{"compound": "L12 NbIr3", "system": "Mo-for-Ir substitution, site fraction 1/24", "method": "r²SCAN+SOC", "ΔE_sub [eV]": 1.0}
{"compound": "In5GaP6", "space_group": "C2", "system": "neutral In antisite on the P site (site 1 of 3), 36 atoms per supercell, pure elements as reference", "method": "DFT-HSE06", "remark": "doubtful: it includes the strain energy of another functional's geometry", "formation enthalpy [eV]": 3.3}
{"compound": "La3Ga4Cl", "space_group": "I4/mcm", "system": "In-for-Ga substitution, site fraction 1/16", "method": "DFT-r2SCAN", "ΔE_sub [eV]": 0.3}
{"compound": "YbNiC2", "space_group": "Amm2", "method": "MACE-MPA-0 (machine-learned potential)", "mean atomic volume [Å3/atom]": 12}
{"compound": "HgZnO2", "space_group": "I-42d", "system": "In-for-Hg substitution, site fraction 1/8", "method": "MACE-MPA-0+D3(BJ) (machine-learned potential)", "ΔE_sub [eV]": -2.9}
{"compound": "PdCu6", "space_group": "P4/mmm", "method": "BLYP", "N(E) within ~0.4 eV of EF [states/eV per atom]": 0.284}
{"compound": "HfZr2PtTe8", "space_group": "P3m1", "system": "neutral Te vacancy (site 3 of 8), 36 atoms per supercell, pure elements as reference", "method": "HSE06+D3(BJ)", "remark": "doubtful: it includes the strain energy of another functional's geometry", "formation enthalpy [eV]": 3.4}
{"compound": "Ag4Cu", "system": "(0001)-oriented slab, approx. thickness: 11 Å, orientation: {111} (parent cubic basis)", "method": "DFT-PBEsol", "cell parameter a [Å]": 2.822, "mean nearest-neighbour (NN) spacing [Å]": 2.727, "thickness d from the bottommost to the topmost atom [Å]": 8.967}
{"compound": "Ca2Ni2GaC", "space_group": "Immm", "system": "neutral C vacancy, 24 atoms per supercell, pure elements as reference", "method": "DFT-r2SCAN", "formation enthalpy [eV]": 1.2}
{"compound": "VRu3(10-10)", "space_group": "P6_3/mmc", "system": "film 4.7 angstroms in thickness", "method": "HISS", "calculated energy band gap [eV]": 0.0}
{"compound": "B2 PdIn", "system": "Sb-for-Pd substitution, site fraction 1/16", "method": "MS0", "remark": "doubtful: it includes the strain energy of another functional's geometry", "ΔE_sub [eV]": 2.8}
{"compound": "NiAu2Zn3", "space_group": "P4/mmm", "method": "PET-OMat-S (machine-learned potential)", "frequency of the lowest Γ-point optical mode (negative values denote imaginary frequencies) [cm⁻¹]": 45.89}
{"compound": "AlCu", "space_group": "P2_1/m", "method": "DFT-PBEsol", "N(E) within ~0.2 eV of EF [states/eV per atom]": 0.259, "Fermi-surface average of vF [10⁵ m/s]": 10.10}
{"compound": "CuTiGe", "space_group": "I4/mmm", "method": "DFT-PBEsol", "ΔHf [eV per atom]": -0.5}
{"compound": "Mg4La2PtAg(010)", "space_group": "Amm2", "system": "film 8.8 angstroms in thickness", "method": "HISS", "N(E) within ~0.2 eV of EF [states/eV per atom]": 0.565}
{"compound": "SrLaCu2As2(11-20)", "space_group": "P-3m1", "system": "film 4.2 angstroms in thickness", "method": "SG4", "electron work function [eV]": 2.9}
{"compound": "AgTlO2", "space_group": "R-3m", "system": "(11-20) surface, 12.0 Å film", "method": "HSE03", "calculated energy band gap [eV]": 0.5}
{"compound": "LaRh4In6(001)", "space_group": "I-42m", "system": "film 14.9 angstroms in thickness", "method": "DFT-HSE06", "remark": "doubtful: it includes the strain energy of another functional's geometry", "E_surf [J/m²]": 1.1}
{"compound": "Mg4Ti2SiGeN8", "space_group": "Pm", "method": "AM05", "remark": "doubtful: it includes the strain energy of another functional's geometry", "Mg2TiSiN4–Mg2TiGeN4 mixing energy (Pmn21 endmembers as reference) [meV atom⁻¹]": 2.210}
{"compound": "Sc9ZrAl2", "space_group": "P4/mmm", "system": "Sn-for-Al substitution, site fraction 1/4", "method": "v2-sregTM", "N(E) within ~0.4 eV of EF [states/eV per atom]": 1.347}
{"compound": "InGa7P8", "space_group": "Amm2", "system": "neutral In antisite on the Ga site (site 4 of 4), 32 atoms per supercell, pure elements as reference", "method": "PET-MAD-S 1.6 (machine-learned potential)", "formation enthalpy [eV]": 0.6}
{"compound": "MnFe3B4", "space_group": "Pmm2", "system": "neutral O in an interstitial position, 32 atoms per supercell, pure elements as reference", "method": "DFT-PBEsol", "formation enthalpy [eV]": 3.4}
{"compound": "Ba2Mg2Ga", "space_group": "P-1", "system": "Si substituting for Ga, 1 in 6", "method": "optB88-vdW", "remark": "doubtful: it includes the strain energy of another functional's geometry", "ΔE_sub [eV]": 0.4}
{"compound": "Ba2In7Al", "space_group": "C222", "method": "DFT-r2SCAN", "N(E) within ~0.4 eV of EF [states/eV per atom]": 0.271}
{"compound": "HfTiTe4", "space_group": "P-3m1", "method": "r²SCAN+D3(BJ)", "N(E) within ~0.4 eV of EF [states/eV per atom]": 0.369}
{"compound": "La2PdN2", "space_group": "I4/mmm", "method": "DFT-PBEsol", "Voigt–Reuss–Hill shear modulus [GPa]": 55.07, "Young's modulus (Voigt–Reuss–Hill average) [GPa]": 143.3, "ν (Hill average)": 0.301, "polycrystalline longitudinal elastic wave velocity vl [km s⁻¹]": 4.942, "polycrystalline transverse sound velocity [km s⁻¹]": 2.638, "Debye temperature from elastic constants [K]": 339.2}
{"compound": "K4Ru2OCl10", "space_group": "I4/mmm", "method": "EV93", "calculated largest eigenvalue gap in the neighborhood of the Fermi level [eV]": 1.173, "calculated E_LUMO − E_HOMO [eV]": 0.682}
{"compound": "NbCo3Al2", "space_group": "P4/mmm", "system": "Ge-for-Al substitution, site fraction 1/8", "method": "DFT-PBEsol", "N(E) within ~0.4 eV of EF [states/eV per atom]": 0.567}
{"compound": "Ti5Ru4Pd", "space_group": "P4/mmm", "method": "DFT-r2SCAN", "ΔHf [eV per atom]": -0.8}
{"compound": "K3NaZn2Sn2", "space_group": "Pm", "system": "neutral Na vacancy, simulation box of 32 atoms", "method": "r²SCAN+rVV10", "remark": "doubtful: the moment doesn't fit the electron count, so bands are partly filled on this k-mesh", "total magnetic moment per cell [μ_B]": 0.750, "maximum spin magnetic moment on a single atom [μ_B]": 0.108}
{"compound": "Sb2Se", "space_group": "P-3m1", "system": "neutral B in an interstitial position, 36-atom host supercell, Sb-rich regime", "method": "PET-OMat-S+D3(BJ) (machine-learned potential)", "formation enthalpy [eV]": 2.2}
{"compound": "WRh5", "space_group": "Amm2", "system": "(010) surface, 4.1 Å film", "method": "DFT-HSE06", "electron work function [eV]": 4.2}